DFT results

formula & symmetry & method & remark & highest-frequency Γ mode without LO–TO splitting [cm-1] \\
\hline
AgSeO2F & P21/m & SevenNet-0 (machine-learned potential) & without LO-TO splitting & 797 \\
WCu7 & Fm-3m, #225 & DFT (r2SCAN) & without LO-TO splitting & 254 \\
C4HClN2S2 & P21/c, #14 & rVV10 & without LO-TO splitting & 3081 \\
C18H4I4N4S4 & P-1, #2 & PET-OMat-S+D3(BJ) (machine-learned potential) & without LO-TO splitting & 3125 \\